Computed values

compound  space group  method  long-wavelength limit of the optical refractive index n_∞  electronic dielectric constant  refractive index n (λ = 589 nm)  optical birefringence (λ → ∞)  birefringence (λ = 589 nm)  energy at which direct absorption first reaches 1 per micrometre [eV]
rhombohedral FeTlRb2Cl6  R-3m, #166  r²SCAN+U+rVV10 shifted to the HSE06 gap  1.95  3.81  2.29  0.075  0.151  2.30